{"formula": "amorphous In-Ga-Zn-O (In:Ga:Zn = 2:3:1)", "case": "hydroxyl's O at interstitial H (charge +1)", "xc": "HSE06 on r²SCAN geometries", "remark": "such values missed their lab check; a learned potential made the glass; some sites aren't minima in HSE06; some sites include a lasting rearrangement of the glass", "unsigned ¹⁷O QCC (C_Q), avg. of 34 sites [MHz]": 5.62, "unsigned ¹⁷O QCC (C_Q), min. over 34 sites [MHz]": 3.49, "max abs(C_Q) of ¹⁷O over 34 sites [MHz]": 7.85, "standard deviation (1σ) of the magnitude of the ¹⁷O quadrupolar coupling constant C_Q over 34 sites [MHz]": 0.87, "⟨abs(C_Q)⟩ of ¹⁷O over 4 sites bonded to 2 Ga [MHz]": 5.93, "mean absolute ¹⁷O NQCC (C_Q) for the 3 sites with a first coordination shell of 2 In and 1 Zn [MHz]": 4.28}
{"formula": "amorphous In-Ga-Zn-O (In:Ga:Zn = 4:1:1)", "case": "O atom (of those within 4 Å) whose 1s level changes most at an O vacancy (charge 0)", "xc": "r2SCAN meta-GGA", "remark": "such values missed their lab check; a learned potential made the glass; some sites may ionize in a larger cell; some sites aren't minima in HSE06; some sites include a lasting rearrangement of the glass", "⟨abs(C_Q)⟩ of ¹⁷O over 3 sites bonded to 3 In [MHz]": 4.87, "mean absolute ¹⁷O NQCC (C_Q) for the 3 sites with a first coordination shell of 3 In and 1 Zn [MHz]": 2.98, "⟨abs(C_Q)⟩ of ¹⁷O over 6 sites bonded to 4 In [MHz]": 2.34}
{"formula": "amorphous gallium zinc oxide with an atomic Ga:Zn ratio of 1:5", "case": "O atom (of those within 4 Å) whose 1s level changes most at an O vacancy holding one H (charge +1)", "xc": "HSE06 on r²SCAN geometries", "remark": "such values missed their lab check; a learned potential made the glass; some sites include a lasting rearrangement of the glass", "⟨abs(C_Q)⟩ of ¹⁷O over 4 sites bonded to 3 Zn [MHz]": 4.60, "⟨abs(C_Q)⟩ of ¹⁷O over 3 sites bonded to 4 Zn [MHz]": 2.73}
{"formula": "amorphous In-Ga-Zn-O (In:Ga:Zn = 3:1:1)", "case": "O atom (of those within 4 Å) whose 1s level changes most at interstitial H (charge -1)", "xc": "r2SCAN meta-GGA", "remark": "such values missed their lab check; a learned potential made the glass; some sites aren't minima in HSE06; some sites include a lasting rearrangement of the glass; most sites probably have a lower form", "unsigned ¹⁷O QCC (C_Q), avg. of 32 sites [MHz]": 3.83, "unsigned ¹⁷O QCC (C_Q), min. over 32 sites [MHz]": 1.88, "max abs(C_Q) of ¹⁷O over 32 sites [MHz]": 5.33, "standard deviation (1σ) of the magnitude of the ¹⁷O quadrupolar coupling constant C_Q over 32 sites [MHz]": 1.07, "mean absolute ¹⁷O NQCC (C_Q) for the 3 sites with a first coordination shell of 2 In and 1 Ga [MHz]": 4.66, "mean absolute ¹⁷O NQCC (C_Q) for the 4 sites with a first coordination shell of 2 In and 1 Zn [MHz]": 4.38}
{"formula": "amorphous gallium zinc oxide with an atomic Ga:Zn ratio of 1:2", "case": "hydroxyl's O at interstitial H (charge +1)", "xc": "r2SCAN meta-GGA", "remark": "such values missed their lab check; a learned potential made the glass; most sites include a lasting rearrangement of the glass", "⟨abs(C_Q)⟩ of ¹⁷O over 3 sites bonded to 2 Zn [MHz]": 6.58, "⟨abs(C_Q)⟩ of ¹⁷O over 9 sites bonded to 3 Zn [MHz]": 5.40}
{"formula": "a-InGaZnO4 obtained at a quenching rate of 270 K ps⁻¹", "case": "hydroxyl's O at interstitial H (charge -1; with two electrons trapped on metals)", "xc": "r2SCAN meta-GGA", "remark": "such values missed their lab check; a learned potential made the glass; some sites may ionize in a larger cell; some sites aren't minima in HSE06; most sites include a lasting rearrangement of the glass; most sites are probably less stable than at charge +1", "unsigned ¹⁷O QCC (C_Q), avg. of 34 sites [MHz]": 5.53, "unsigned ¹⁷O QCC (C_Q), min. over 34 sites [MHz]": 3.46, "max abs(C_Q) of ¹⁷O over 34 sites [MHz]": 7.29, "standard deviation (1σ) of the magnitude of the ¹⁷O quadrupolar coupling constant C_Q over 34 sites [MHz]": 1.11}
{"formula": "amorphous indium zinc oxide with an atomic In:Zn ratio of 2:1", "case": "O atom (of those within 4 Å) whose 1s level changes most at an O vacancy (charge +2)", "xc": "HSE06 on r²SCAN geometries", "remark": "such values missed their lab check; a learned potential made the glass; some sites aren't minima in HSE06; some sites include a lasting rearrangement of the glass", "unsigned ¹⁷O QCC (C_Q), avg. of 35 sites [MHz]": 3.31, "unsigned ¹⁷O QCC (C_Q), min. over 35 sites [MHz]": 1.49, "max abs(C_Q) of ¹⁷O over 35 sites [MHz]": 6.26, "standard deviation (1σ) of the magnitude of the ¹⁷O quadrupolar coupling constant C_Q over 35 sites [MHz]": 1.36, "mean absolute ¹⁷O NQCC (C_Q) for the 4 sites with a first coordination shell of 2 In and 1 Zn [MHz]": 5.47, "mean absolute ¹⁷O NQCC (C_Q) for the 3 sites with a first coordination shell of 2 In and 2 Zn [MHz]": 2.24}
{"formula": "amorphous In-Ga-Zn-O (In:Ga:Zn = 1:2:1)", "case": "O atom (of those within 4 Å) whose 1s level changes most at interstitial H (charge -1)", "xc": "r2SCAN meta-GGA", "remark": "such values missed their lab check; a learned potential made the glass; most sites include a lasting rearrangement of the glass; most sites probably have a lower form", "unsigned ¹⁷O QCC (C_Q), avg. of 31 sites [MHz]": 4.05, "unsigned ¹⁷O QCC (C_Q), min. over 31 sites [MHz]": 2.32, "max abs(C_Q) of ¹⁷O over 31 sites [MHz]": 6.59, "standard deviation (1σ) of the magnitude of the ¹⁷O quadrupolar coupling constant C_Q over 31 sites [MHz]": 1.13, "mean absolute ¹⁷O NQCC (C_Q) for the 6 sites with a first coordination shell of 2 Ga and 1 Zn [MHz]": 4.94, "mean absolute ¹⁷O NQCC (C_Q) for the 4 sites with a first coordination shell of 1 In and 2 Ga [MHz]": 4.23}
{"formula": "amorphous In-Zn oxide (In:Zn = 1:1)", "case": "O atom (of those within 4 Å) whose 1s level changes most at interstitial H (charge -1)", "xc": "r2SCAN meta-GGA", "remark": "such values missed their lab check; a learned potential made the glass; some sites may ionize in a larger cell; some sites aren't minima in HSE06; some sites include a lasting rearrangement of the glass; most sites probably have a lower form", "⟨abs(C_Q)⟩ of ¹⁷O over 6 sites bonded to 3 In [MHz]": 4.60, "mean absolute ¹⁷O NQCC (C_Q) for the 7 sites with a first coordination shell of 1 In and 3 Zn [MHz]": 2.80}
{"formula": "amorphous In-Ga-Zn-O (In:Ga:Zn = 3:2:1)", "case": "O atom (of those within 4 Å) whose 1s level changes most at interstitial H (charge -1)", "xc": "LAK on r²SCAN geometries", "remark": "such values missed their lab check; a learned potential made the glass; some sites aren't minima in HSE06; some sites include a lasting rearrangement of the glass; most sites probably have a lower form", "unsigned ¹⁷O QCC (C_Q), avg. of 32 sites [MHz]": 3.27, "unsigned ¹⁷O QCC (C_Q), min. over 32 sites [MHz]": 1.23, "max abs(C_Q) of ¹⁷O over 32 sites [MHz]": 6.52, "standard deviation (1σ) of the magnitude of the ¹⁷O quadrupolar coupling constant C_Q over 32 sites [MHz]": 1.40, "mean absolute ¹⁷O NQCC (C_Q) for the 7 sites with a first coordination shell of 2 In and 1 Ga [MHz]": 4.78, "mean absolute ¹⁷O NQCC (C_Q) for the 5 sites with a first coordination shell of 2 In and 2 Ga [MHz]": 2.59}
{"formula": "amorphous In-Ga-Zn-O (In:Ga:Zn = 1:1:4)", "case": "O atom (of those within 4 Å) whose 1s level changes most at an O vacancy (charge 0)", "xc": "LAK on r²SCAN geometries", "remark": "such values missed their lab check; a learned potential made the glass; some sites may ionize in a larger cell; some sites include a lasting rearrangement of the glass", "unsigned ¹⁷O QCC (C_Q), avg. of 25 sites [MHz]": 2.73, "unsigned ¹⁷O QCC (C_Q), min. over 25 sites [MHz]": 0.96, "max abs(C_Q) of ¹⁷O over 25 sites [MHz]": 5.11, "standard deviation (1σ) of the magnitude of the ¹⁷O quadrupolar coupling constant C_Q over 25 sites [MHz]": 1.12, "mean absolute ¹⁷O NQCC (C_Q) for the 5 sites with a first coordination shell of 1 Ga and 3 Zn [MHz]": 2.20, "mean absolute ¹⁷O NQCC (C_Q) for the 3 sites with a first coordination shell of 2 In and 2 Zn [MHz]": 2.39}
{"formula": "amorphous In-Ga-Zn-O (In:Ga:Zn = 1:3:2)", "case": "hydroxyl's O at an O vacancy holding two H (charge +2)", "xc": "HSE06 on r²SCAN geometries", "remark": "such values missed their lab check; a learned potential made the glass; some sites include a lasting rearrangement of the glass", "unsigned ¹⁷O QCC (C_Q), avg. of 8 sites [MHz]": 6.40, "unsigned ¹⁷O QCC (C_Q), min. over 8 sites [MHz]": 3.54, "max abs(C_Q) of ¹⁷O over 8 sites [MHz]": 7.89, "standard deviation (1σ) of the magnitude of the ¹⁷O quadrupolar coupling constant C_Q over 8 sites [MHz]": 1.33}